DFT results

Ga4AlP5 in Cm | WC (remark: doubtful) | conduction-band effective mass 0.34 m0
zirconium(IV) chloride in P2/c, uniaxial [100] strain of -3%, laterally clamped | optB88-vdW (remark: doubtful) | conduction-band effective mass 2.09 m0